Simulation summary

| formula | symmetry | case | theory | result |
|---|---|---|---|---|
| Ta₂Si₄C₅ | #166 | under 4.5 GPa | DFT (PBEsol) | calculated Eg 0.00 eV |
| PbSnSSe | #25 | uniaxially strained by -4.5% along [001] | DFT (PBEsol) | lattice parameter a 4.284 Å; b-axis lattice constant 5.918 Å; unit-cell edge length c 4.083 Å; ρ 7.008 g/cm³; avg. NN distance rNN 2.872 Å; shortest center-to-vertex distance in the Se coordination polyhedron 2.945 Å |